Simulation summary

Calculations on HfCoNiSi₃ (R3m) (-1% biaxial strain in the (0001) plane) with DFT (r2SCAN) yield a min. optical phonon freq. at Γ (imag. as negative) of 119.9 cm^-1.
With PET-MAD-S 1.6 (machine-learned potential), we obtain for PbGe2 (I41/amd) (remark: metallic, and in good metals electrons carry most of the heat; the lattice part leaves out scattering by electrons, so may be too high) a min. optical phonon freq. at Γ (imag. as negative) of 35.90 cm^-1, an average lattice thermal conductivity at 300 K of 11.54 W/mK, a lattice thermal conductivity perpendicular to the c axis at 300 K of 12.99 W/mK, a lattice thermal conductivity κL along c at 300 K of 8.636 W/mK and a κl,avg (300 K, no isotope scattering) of 11.84 W/mK.
With DFT (PBEsol), we obtain for HfNb₅ (C2/m) (on the lattice of TiNb5) a min. optical phonon freq. at Γ (imag. as negative) of 98.45 cm^-1.
Calculations on Ni₇PdSi₄ (I4̄2m) with DFT (PBEsol) yield a min. optical phonon freq. at Γ (imag. as negative) of 124.3 cm^-1.
Calculations on Mg₅ZnS₂Te₄ (P3m1) with PET-OMAD-S (machine-learned potential) yield a min. optical phonon freq. at Γ (imag. as negative) of 22.34 cm^-1.
Calculations on SnMgTe₂ (P3m1) with DFT-LDA yield a min. optical phonon freq. at Γ (imag. as negative) of 20.99 cm^-1.
Calculations on HfFeIrIn (F-43m) (-2.4% biaxial strain in the (110) plane) with DFT (PBEsol) yield a min. optical phonon freq. at Γ (imag. as negative) of 159.9 cm^-1.
With DFT (PBEsol), we obtain for RhAl₃ (Cmcm) a min. optical phonon freq. at Γ (imag. as negative) of 126.5 cm^-1, a dimensionless electron–phonon coupling λel-ph of 0.373 and an average distance an electron travels between collisions at 300 K of 9.357 nm.
With DFT (r2SCAN), we obtain for MnFe₂Co₃ (P4/mmm) (-1.2% biaxial strain in the (110) plane) a min. optical phonon freq. at Γ (imag. as negative) of 157.1 cm^-1.
Calculations on Al4BAs3Sb2 (R3m) (at 2 GPa) with DFT (PBEsol) yield a min. optical phonon freq. at Γ (imag. as negative) of 34.01 cm^-1.
Calculations on Y2C3N6 (C2/m) (-1.2% biaxial strain in the (001) plane) with DFT (PBEsol) yield a min. optical phonon freq. at Γ (imag. as negative) of 111.8 cm^-1, an orientationally averaged electronic relative permittivity εr,∞ of 4.714 and a mean long-wavelength refractive index of 2.171.
Calculations on In5Ga2Sb3As4 (R3m) (-3.6% uniaxial strain along [0001], other dimensions held) with DFT (PBEsol) yield a min. optical phonon freq. at Γ (imag. as negative) of 19.94 cm^-1.